Computed values

With r2SCAN+rVV10, we obtain for the removal of one surface atom as MoCl5(g) on 1L MoS$_2$, adsorbed chlorine at an areal density of 8.6 atoms/nm² (A = 1.40 nm² per surface cell) (remark: not checked against measurements; a rebuilt layer, which a real surface needn't reach; an upper bound) a removal energy (at the easiest site found, with any ligands taken from the surface) of 1.31 eV.